Calculated properties

## Cl-terminated Si(001)-(2×1) under +3.0% biaxial strain, reaction SiH4(g) + Cl* → H* + SiH3Cl(g) (exchange with a surface group; the two bonds swap partners) at a surface Si atom, 2.51 nm² surface cell
HSE06-D3(BJ)//r2SCAN+rVV10 results
remark: not checked against measurements
activation barrier (from the adsorbed state): 1.44 eV
transition-state energy (relative to the separated reactants): 1.27 eV
reverse barrier (from the adsorbed products): 1.41 eV
overall barrier (largest rise from any state to a later one, desorption included): 1.44 eV

## dried amorphous SiO2, with strained, exposed Si and 1.4 free OH per nm², reaction PH2(tBu) → PH2* + tBu* (opening one of the surface's Si-O bonds; PH2(tBu) = (tert-butyl)phosphine), 1.45 nm² cell
optB88-vdW//r2SCAN+rVV10 results
remark: r2SCAN+rVV10 missed its lab check on barriers; one patch of a glass that a learned potential made; the slab has a lower form
activation barrier (from the adsorbed state): 1.96 eV
transition-state energy (relative to the separated reactants): 0.61 eV